Formula & Space group & System & Theory & Remark & Electron affinity [eV] & experiment \\
\hline
CaCdF4 & R-3m & (11-20) surface, 7.6 Å film & HSE06@PBE & - & 2.56 & - \\
beta-caesium chloride & - & (0 0 1)-oriented surface, 13.8 Å film & hybrid DFT (HSE06) & - & 0.82 & - \\
wurtzite gallium monoarsenide & #186 & (11-20)-oriented surface, 8.0 Å film & HSE06@PBE & - & 3.54 & GaAs (F-43m): electron affinity 4.07 eV (300 K) \\
Sn2AsBr & #31 & nanosheet, 2 layers & DFT-LDA & - & 4.97 & - \\
GaB2N3 & Imm2 & (100) surface, 5.4 Å film & HSE06@PBE & - & 3.09 & - \\
Si5C & #119 & (1 0 0)-oriented surface, 3.6 Å film, hydrogen-capped & DFT (PBE) & - & 3.39 & - \\
ordered Hg0.5Zn0.5Te & #156 & (11-20)-oriented surface, 6.7 Å film & DFT (PBEsol) & - & 3.78 & - \\
TaVO5 & Pmn21 & (100) surface, 9.4 Å film & HSEsol & - & 4.67 & - \\
ordered Ga0.4Al0.6As & #160 & (11-20)-oriented surface, 8.1 Å film & rSCAN & - & 4.14 & - \\
ZnTe & - & (10-10) film, about 11 Å thick & PBE+D3 & - & 3.19 & - \\
ordered Hf0.5Zr0.5O2 & #11 & (0 1 0)-oriented surface, 5.4 Å film & DFT (PBE) & - & 2.84 & - \\
ZnCdSrAs2 & #156 & (11-20)-oriented surface, 6.5 Å film & DFT (PBE) & - & 3.49 & - \\
AgCuIn2S4 & I-4 & (100) surface, 11.2 Å film & DFT (r2SCAN) & - & 4.02 & - \\
AlGaInP3 & #156 & (11-20)-oriented surface, 7.9 Å film & HSE06@PBE & - & 3.88 & - \\
LiCl & - & (110) film, about 7 Å thick & PW91 & - & 1.74 & - \\
HfSiO4 & Cmmm & (010) surface, 6.5 Å film & PBE0@PBE & - & 4.37 & - \\
Ta2O5 (ditantalum pentoxide) & #65 & (1 1 0)-oriented surface, 11.0 Å film & SCAN & - & 3.97 & Ta2O5 (phase not stated): electron affinity 3.3 eV \\
ordered Ca0.5Ba0.5S & #166 & (11-20)-oriented surface, 6.3 Å film & DFT (PBEsol) & - & 2.28 & - \\
t-hafnium(IV) oxide & - & (1 0 0)-oriented surface, 7.2 Å film & DFT (r2SCAN) & - & 1.79 & HfO2 (phase not stated): electron affinity 2.7 eV \\
ordered NaCl0.5Br0.5 & #166 & (11-20)-oriented surface, 10.4 Å film & HSE03 & - & 2.00 & - \\
ordered Si0.5Ge0.5 & #44 & (0 1 0)-oriented surface, 19.4 Å film, hydrogen-capped & SCAN & - & 3.95 & - \\
InBP2 & R3m & (11-20) surface, 5.4 Å film & DFT (PBEsol) & - & 4.10 & - \\
ilmenite-type lithium metaniobate & - & (0001)-oriented surface, 18.5 Å film & DFT (PBEsol) & - & 2.73 & LiNbO3 (R3c): electron affinity 1.5 eV \\
InScYN3 & #107 & (1 1 0)-oriented surface, 9.5 Å film & hybrid DFT (HSE06) & - & 2.67 & - \\
wurtzite BeO & P63mc & (10-10) surface, 4.7 Å film & PBE0@PBE & - & 0.84 & BeO (P63mc): electron affinity 1.5 eV \\
wurtzite cadmium(II) selenide & #186 & (10-10)-oriented surface, 18.7 Å film & DFT (PBEsol) & - & 4.76 & CdSe (P63mc): electron affinity 4.95 eV (approximate value) \\
MgSiP2 (magnesium silicon diphosphide) & #33 & (0 1 0)-oriented surface, 4.0 Å film & DFT (PBEsol) & - & 4.28 & - \\
CsSbF6 (caesium hexafluoroantimonate) & #148 & (11-20)-oriented surface, 3.8 Å film & DFT-LDA & - & 4.25 & - \\
clinopyroxene MgGeO3 & C2/c & (001) surface, 10.2 Å film & DFT (PBEsol) & - & 3.77 & - \\
ordered In0.5Ga0.5S & #160 & nanosheet, 2 layers & PBE+D3(BJ) & doubtful & 4.29 & - \\
GeSe (germanium(II) selenide) & - & nanosheet & PW91 & - & 3.38 & - \\
NaBiS2 (sodium bismuth disulfide) & - & (11-20) slab, about 8 Å thick ({110} on the underlying cubic axes), with Sb for the outermost Bi & hybrid DFT (HSE06) & - & 2.85 & - \\